DFT results

| compound | space group | case | theory | remark | result |
|---|---|---|---|---|---|
| Mg6RhAg | I4/mmm, #139 | (100) surface, 9.1 Å slab | rev-vdW-DF2 | - | average DOS within approximately ±0.2 eV of the Fermi level 0.453 states/eV per atom |
| BaSr | Fd-3m | (001) surface, 9.6 Å film | DFT-PBEsol | doubtful | average DOS within approximately ±0.2 eV of the Fermi level 1.461 states/eV per atom |
| CoPd2Ni4 | R3m | (11-20) surface, 3.9 Å film | DFT-PBEsol | - | average DOS within approximately ±0.2 eV of the Fermi level 1.644 states/eV per atom; degree of spin polarisation around E_F -74.82 %; largest local spin magnetic moment μ_spin 2.029 Bohr magnetons |
| Y2Cu2O5 | C2/m, #12 | (100) surface, 22.9 Å slab | DFT-PBEsol | - | average DOS within approximately ±0.2 eV of the Fermi level 0.305 states/eV per atom |
| AuZn4Ga | P4/mmm, #123 | (110) surface, 7.3 Å slab | DFT-r2SCAN | doubtful | average DOS within approximately ±0.2 eV of the Fermi level 0.233 states/eV per atom |
| HfAuIn | P-6m2, #187 | (11-20) surface, 11.7 Å slab | DFT-PBEsol | - | average DOS within approximately ±0.2 eV of the Fermi level 0.760 states/eV per atom |
| Mg2IrZn2 | C2/c | (001) surface, 9.9 Å film | r2SCAN-L | - | average DOS within approximately ±0.2 eV of the Fermi level 0.341 states/eV per atom |
| WRh3Al2 | - | (101) film, about 11 Å thick ({301} on the underlying tetragonal axes), with Ga for the outermost Al | DFT-r2SCAN | - | average DOS within approximately ±0.2 eV of the Fermi level 0.447 states/eV per atom |